ordered Hf0.25Zr0.75Co [Pmmm]; DFT (PBEsol); density of states within about 0.2 eV of the Fermi level: 1.109 states/eV per atom; spin polarisation near the Fermi level: -12.59 %; largest spin moment on one atom: 0.554 μB; magnetocrystalline anisotropy (positive for an easy axis): 0.002 meV/atom; magnetocrystalline anisotropy per volume (positive for an easy axis): 0.022 MJ/m³; orbital moment of the most magnetic element: 0.024 μB
Hf4VCN4 [I4mm]; DFT (PBEsol); density of states within about 0.2 eV of the Fermi level: 0.452 states/eV per atom; spin polarisation near the Fermi level: 34.23 %; largest spin moment on one atom: 1.283 μB